DFT results

We ran PBEsol on the neutral cobalt self-interstitial (Coᵢ) in CoNi₂Si₆ [Immm] (36-atom cell) and found that its largest shift of a host atom is 2.655 Å. We ran PBEsol on the neutral oxygen self-interstitial (Oᵢ) in lanthanum aluminate (LaAlO₃) [Imma] (40-atom cell) and found that its largest shift of a host atom is 0.841 Å. We ran rev-vdW-DF2 on a neutral Mo interstitial in WMo3S8 [Pmm2] (24-atom cell) and found that its largest shift of a host atom is 0.957 Å. We ran PBEsol on a neutral carbon interstitial (Cᵢ) in ZrCr₂N₃ [Fmmm] (24-atom cell) and found that its largest shift of a host atom is 0.739 Å. We ran PBEsol on a neutral copper interstitial (Cuᵢ) in K₂NiO₂ [I4/mmm] (under -1% of biaxial strain in the (001) plane, 25-atom cell) and found that its largest shift of a host atom is 0.614 Å. We ran PBE+D3(BJ) on a neutral lithium interstitial (Liᵢ) in CdI2-type magnesium chloride (27-atom cell) and found that its largest shift of a host atom is 0.262 Å. We ran PBE on a neutral nitrogen interstitial (Nᵢ) in PtZn₂ [Fm-3m] (24-atom cell) and found that its largest shift of a host atom is 1.087 Å. When a neutral H interstitial in Al5BP6 [Cm] (36-atom cell) is calculated with PBE, the largest shift of a host atom is 0.674 Å. When a neutral C interstitial in CsO2 [I4/mmm] (under -2% of biaxial strain in the (001) plane, 24-atom cell) is calculated with PBEsol, the largest shift of a host atom is 1.990 Å. We ran PBE on a neutral Sb interstitial in In2GaAlSb4 [Pm] (32-atom cell) and found that its largest shift of a host atom is 1.800 Å. When a neutral Ga interstitial in Ga4TeSe2S [P3m1] (48-atom cell) is calculated with PBE+D3(BJ), the largest shift of a host atom is 0.347 Å. When a neutral oxygen interstitial (Oᵢ) in Ti₃WSi₈ [C2] (36-atom cell) is calculated with r2SCAN, the largest shift of a host atom is 0.330 Å. We ran r2SCAN on the neutral silicon self-interstitial (Siᵢ) in ThPt₂Si₂ [P4/nmm] (30-atom cell) and found that its largest shift of a host atom is 0.895 Å. We ran PBEsol on a neutral lithium interstitial (Liᵢ) in SnSiGe₂ [P3m1] (36-atom cell) and found that its largest shift of a host atom is 0.060 Å. We ran PBE on a neutral Sn interstitial in SnGe [P21/m] (24-atom cell) and found that its largest shift of a host atom is 1.831 Å. We ran PBE on a neutral O interstitial in ZrTiN2 [R-3m] (28-atom cell) and found that its largest shift of a host atom is 0.299 Å. We ran PBEsol on a neutral F interstitial in Ge [I41/amd] (under +1% of biaxial strain in the (001) plane, 32-atom cell) and found that its largest shift of a host atom is 0.041 Å. When a neutral hydrogen interstitial (Hᵢ) in In₆GaSb [P-6m2] (24-atom cell) is calculated with PBE, the largest shift of a host atom is 0.733 Å. We ran PBE on a neutral iron-on-antimony antisite defect (Fe_Sb) in iron triantimonide skutterudite (32-atom cell) and found that its largest shift of a host atom is 0.350 Å. When a neutral Si interstitial in GeSi3 [C2/m] (32-atom cell) is calculated with LDA, the largest shift of a host atom is 2.162 Å. We ran PBE on a neutral O interstitial in Al4Hf2C5 [R-3m] (33-atom cell) and found that its largest shift of a host atom is 0.328 Å. When a neutral H interstitial in gray As [R-3m] (32-atom cell) is calculated with PBE+D3(BJ), the largest shift of a host atom is 0.413 Å. We ran PBEsol on the neutral aluminum self-interstitial (Alᵢ) in Al₃As₂Sb [P3m1] (48-atom cell) and found that its largest shift of a host atom is 0.256 Å. When a neutral carbon interstitial (Cᵢ) in platinum (Pt) [I4/mmm] (under -1% of biaxial strain in the (001) plane, 27-atom cell) is calculated with PBE, the largest shift of a host atom is 0.075 Å. When the neutral gallium self-interstitial (Gaᵢ) in MnGa₄ [Im-3m] (30-atom cell) is calculated with PBE, the largest shift of a host atom is 0.202 Å. When a neutral hydrogen interstitial (Hᵢ) in aluminum antimonide (AlSb) (32-atom cell) is calculated with PBE, the largest shift of a host atom is 0.664 Å. We ran PBE on a neutral C interstitial in rhombohedral Sb [R-3m] (32-atom cell) and found that its largest shift of a host atom is 0.666 Å. When the neutral gold self-interstitial (Auᵢ) in gold (Au) (27-atom cell) is calculated with PBEsol, the largest shift of a host atom is 0.407 Å. We ran rVV10 on a neutral hydrogen interstitial (Hᵢ) in rucklidgeite (PbBi₂Te₄) [R-3m] (28-atom cell) and found that its largest shift of a host atom is 0.184 Å. When a neutral fluorine interstitial (Fᵢ) in magnesium oxide (MgO) (54-atom cell) is calculated with r2SCAN, the largest shift of a host atom is 0.797 Å. When a neutral H vacancy in Th2AlH4 [I4/mcm] (42-atom cell) is calculated with r2SCAN, the largest shift of a host atom is 0.167 Å. We ran PBE on a neutral vacant cadmium site (Va_Cd) (4-fold site) in Cd₂PI [P3m1] (36-atom cell) and found that its largest shift of a host atom is 0.421 Å.